DFT results

Formula, Symmetry, Case, Theory, Remark, Net spin on all the H atoms [electrons], Net spin on all the Hf atoms [electrons], Net spin on all the O atoms [electrons], Net spin on all the Y atoms [electrons]
monoclinic hafnium oxide, "P2_1/c, no. 14", "H_i–Y_Hf pair, -1 charge state, S = 1/2, symmetry close to C1", PBEsol on HSE06 geometries, this charge is never the stable one, 0.01, 0.62, 0.36, 0.00